the formation of [Cr(SO4)(H2O)5]⁺ and H2O from [Cr(H2O)6]³⁺ and SO4²⁻ in aqueous solution (ligand, in any protonation state: sulfate) was studied in PBE0-D3(BJ)/SMD//B3LYP-D4 with no outer waters (remark: the same calculation in ωB97M-V/SMD missed its lab check; the method's mean absolute error on like measurements is 8.8 log units), where its log10 of the binding constant at 25 °C equals 20.3. a single H atom on a pristine freestanding h-BN monolayer (where it lands) was studied in r²SCAN+rVV10, where its net spin moment equals 1 μB. An O atom (neighbours Ga at 1.82 Å (which has 4 O), Zn at 1.95 Å (3 O), Zn at 1.99 Å (4 O); 2.47 Å from the defect) at an O vacancy (charge +1; the missing O was bonded to 1 Ga and 3 Zn; nearest metals Zn at 1.4 Å, Zn at 2.1 Å, Zn at 2.2 Å, Ga at 2.3 Å and Zn at 3.4 Å) in amorphous Ga-Zn oxide (Ga:Zn = 1:5) was studied in LAK on r²SCAN geometries (remark: not checked against measurements; a learned potential made the glass; this form is never the stable one in HSE06), where its isotropic ¹⁷O hyperfine coupling equals -29.6 MHz, its principal ¹⁷O hyperfine value (smallest in size) equals -22.5 MHz, its principal ¹⁷O hyperfine value (middle in size) equals -22.5 MHz and its principal ¹⁷O hyperfine value (largest in size) equals -43.9 MHz. Be/Sn co-substituted wurtzite AlN with cation-site fractions of 8.33% Be and 8.33% Sn (stress-free, one quasi-random Al40Be4Sn4N48 cell) was studied in HSE06, where its longitudinal sound speed along c at open circuit equals 10.10 km/s.